Simulation summary

| Crystal | Space group | Case | Functional | Transition level above valence band (0/-1) [eV] | Transition level below conduction band (0/-1) [eV] | Transition level above valence band (-1/-2) [eV] | Transition level below conduction band (-1/-2) [eV] |
|---|---|---|---|---|---|---|---|
| InSiS3 | C2/m | missing S atom, lattice site 4i, frac. coords [0.43, 0, 0.74] | HSE06 hybrid DFT | 1.69 | 0.60 | 1.94 | 0.35 |